Computed values

We ran r2SCAN on HSE06 geometries on a defect pair of a fluorine substitutional on oxygen and a gallium substitutional on zirconium (FO–GaZr) in baddeleyite (ZrO2) (charge -1, spin 1/2, on the O site with 3 Zr at a mean 2.09 Å, about C1 symmetry, nucleus: Zr with 7 O at 2.03 to 2.30 Å, 3.44 Å from the atom with the most spin) (remark: this charge is never the stable one; the isotropic part lacks core polarization; in a test radical the isotropic part was over 25% off the all-electron value) and found that its axial ⁹¹Zr hyperfine coupling b (A∥ = a + 2b) is 0.52 MHz.